r2SCAN predicts that KAsF6 (space group R-3) (+3% uniaxial strain along [0001], other dimensions held) has an elastic strain energy of 1.445 meV/atom and a uniaxial stress (tension positive) of 1.045 GPa.
MACE-MPA-0 (machine-learned potential) predicts that Ca2 In1 O6 Sb1 (space group C2/m) (biaxially strained by +1.6% in the (100) plane) has an elastic strain energy of 5.484 meV/atom and an avg. in-plane stress (+ = tension) of 4.105 GPa.
SCAN+rVV10 gives AlBNP (space group Pmc21) (+3% biaxial strain in the (100) plane) an elastic strain energy of 22.60 meV/atom and an avg. in-plane stress (+ = tension) of 10.65 GPa.
PET-MAD-S 1.6 (machine-learned potential) gives B8 AlAs (biaxially strained by +1.2% in the (0001) plane) an elastic strain energy of 2.663 meV/atom and an avg. in-plane stress (+ = tension) of 1.933 GPa.
PBEsol gives As2 Cs2 Ga2 O1 (space group C2/m) (shear strain of +6.75% between the [100] and [010] directions) an elastic strain energy of 8.631 meV/atom and a shear stress τ of 1.575 GPa.
PET-OMat-S+D3(BJ) (machine-learned potential) gives Al3 As2 Sb1 (space group I4̄m2) (biaxially strained by +0.75% in the (110) plane) an elastic strain energy of 0.753 meV/atom and an avg. in-plane stress (+ = tension) of 0.670 GPa.
PET-OMat-S (machine-learned potential) predicts that GaAl3BAs5 (space group R3m) (-2.25% biaxial strain in the (0001) plane) has an elastic strain energy of 11.02 meV/atom and an avg. in-plane stress (+ = tension) of -3.709 GPa.
MS-PBEl gives ZrTiO4 (space group C2) (+3% biaxial strain in the (001) plane, other dimensions held) an elastic strain energy of 22.37 meV/atom and an avg. in-plane stress (+ = tension) of 8.426 GPa.
PET-OMAD-S (machine-learned potential) gives Br6 Cs1 Li1 Rb1 Rh1 (space group P3m1) (biaxially strained by +3% in the (112̄0) plane, cell otherwise fixed) an elastic strain energy of 3.806 meV/atom and an avg. in-plane stress (+ = tension) of 0.614 GPa.
PBEsol gives Ca1 Mg1 O2 (space group Pmmn) (biaxially strained by +2.4% in the (001) plane) an elastic strain energy of 11.16 meV/atom and an avg. in-plane stress (+ = tension) of 6.267 GPa.
r2SCAN predicts that Pb3SnS4 (space group C2/m) (+0.75% biaxial strain in the (001) plane) has an elastic strain energy of 0.997 meV/atom and an avg. in-plane stress (+ = tension) of 0.811 GPa.
PBEsol predicts that Br1 Cs1 F2 Sn1 (space group Cm) (-0.75% strain applied along the [010] axis) has an elastic strain energy of 0.108 meV/atom and a uniaxial stress (tension positive) of -0.171 GPa.
LDA predicts that MgZn3Se3Te (space group Amm2) (+3% biaxial strain in the (001) plane) has an elastic strain energy of 8.958 meV/atom and an avg. in-plane stress (+ = tension) of 1.897 GPa.
PBEsol gives ordered Ga₀.₅Al₀.₅N (space group R3̄m) (shear strain of +4.5% between the [0001] and [11̄00] directions) an elastic strain energy of 8.204 meV/atom and a shear stress τ of 6.588 GPa.
BEEF-vdW predicts that Cs2BaCaZnSe4 (space group Cm) (+1% biaxial strain in the (010) plane) has an elastic strain energy of 0.636 meV/atom and an avg. in-plane stress (+ = tension) of 0.288 GPa.
r2SCAN+D3(BJ) gives 2H-WSe₂ (space group P6₃/mmc) (shear strain of +1.5% between the [112̄0] and [0001] directions) an elastic strain energy of 0.246 meV/atom and a shear stress τ of 0.255 GPa.